Computed values

At the DFT (r2SCAN) level, Co5RuNi6Cu3 (P31m) (remark: doubtful: it includes the strain energy of another functional's geometry) shows an excess enthalpy over a mechanical mixture of P-3m1 Co2Ni2Cu and P-3m1 Ru2Ni2Cu of 27.70 meV per atom.